Calculated properties

At the DFT-PBEsol level, hexagonal LiVTe2 (P63/mmc) shows a hole mass (harmonic mean over directions) of 1.552 m_e, a shear modulus (Hill average) of 35.30 GPa, a Young's modulus (Hill average) of 87.06 GPa, an elastic constant C11 of 112.1 GPa and an elastic constant C12 of 31.00 GPa. At the rVV10 level, C2HgN2Se2 (P21/c) (-3% uniaxial strain along [010], other dimensions held) shows a hole mass (harmonic mean over directions) of 1.177 m_e, an energy relative to the unstrained cell of 1.355 meV/atom and a uniaxial stress, positive in tension of -0.703 GPa. At the MGGAC level, trigonal silicon carbide (P3m1) (under biaxial strain of -1% in the (11-20) plane) shows a hole mass (harmonic mean over directions) of 0.574 m_e. As measured, unstrained SiC (6H, P63mc) has a hole mass of 1 m_e (single overall value). At the DFT-PBEsol level, Na2TaNbO6 (R3) (remark: doubtful) shows a hole mass (harmonic mean over directions) of 4.197 m_e. According to DFT (r2SCAN), orthorhombic silver selenide (Cmcm) has a hole mass (harmonic mean over directions) of 0.400 m_e, a shear modulus (Hill average) of 8.65 GPa, a Young's modulus (Hill average) of 23.49 GPa, a Poisson's ratio (Hill average) of 0.358 and a longitudinal speed of sound in a polycrystal of 2.342 km/s. In the lab, Ag2Se (P212121) shows a hole mass of 0.54 m_e. According to DFT (r2SCAN), orthorhombic Rb2Cu2STe (Amm2) (remark: doubtful) has a hole mass (harmonic mean over directions) of 0.605 m_e. At the HLE16 level, rhombohedral RbKSrCr2O8 (R3m) (+4.5% (0001) biaxial strain, out-of-plane dimension fixed) (remark: doubtful) shows a hole mass (harmonic mean over directions) of 5.506 m_e. According to SCAN+rVV10, tetragonal Cs5AuO2Te (P4/mmm) ([001] axis strained uniaxially by +0.75%) (remark: doubtful) has a hole mass (harmonic mean over directions) of 1.934 m_e. According to r²SCAN+D3(BJ), triclinic C3H7PO2 (P-1) (under 4 GPa pressure) has a hole mass (harmonic mean over directions) of 1.681 m_e. At the DFT-PBEsol level, rhombohedral SrB2S4 (R-3) (under biaxial strain of +1% in the (0001) plane) shows a hole mass (harmonic mean over directions) of 1.588 m_e, an energy relative to the unstrained cell of 1.089 meV/atom and a mean in-plane stress, positive in tension of 1.000 GPa. At the r²SCAN+rVV10 level, hexagonal BaAl2In2O7 (P63/m) (under 4.5 GPa pressure) (remark: doubtful) shows a hole mass (harmonic mean over directions) of 1.908 m_e. According to DFT-PBEsol, tetragonal mercury indium sulfide (I-4) has a hole mass (harmonic mean over directions) of 0.325 m_e, a shear modulus (Hill average) of 15.78 GPa, a Young's modulus (Hill average) of 40.29 GPa, an elastic constant C11 of 40.41 GPa and an elastic constant C12 of 23.52 GPa. According to rVV10, triclinic C17H15NO4 (P1) (+2% (001) biaxial strain, out-of-plane dimension fixed) (remark: doubtful) has a hole mass (harmonic mean over directions) of 6.692 m_e. At the TASK level, tetragonal Al3B2P5 (I-4m2) shows a hole mass (harmonic mean over directions) of 0.397 m_e. According to DFT (LDA), monoclinic GeClBr (C2/m) (under 4 GPa pressure) has a hole mass (harmonic mean over directions) of 0.939 m_e. According to DFT (r2SCAN), CuPt-ordered Ga2PAs (R3m) has a hole mass (harmonic mean over directions) of 0.175 m_e.